Simulation summary

Os2LaB2 (Fddd), (111) surface / r2SCAN (remark: on (111), with the saddle 0.16 eV below the gas) / dissociative adsorption barrier of gas-phase N2 (r2SCAN) 0.00 eV